Task: estimate the mBJ result for a neutral missing hydrogen atom (v_{H}) (site 2 of 2) in LaYH6O6 in P-6, No. 174 (28-atom host supercell).
Answer: total magnetization of the cell 1 Bohr magnetons and largest local magnetic moment (spin contribution) 0.765 Bohr magnetons

Q: What does PBE+D3(BJ) give for neutral indium on the selenium site (In_{Se}) (site 1 of 3) in In3GaSe3S in P3m1, No. 156 (32-atom host supercell) (remark: doubtful)?
A: The total magnetization of the cell is 0.334 Bohr magnetons and the largest local magnetic moment (spin contribution) is 0.039 Bohr magnetons.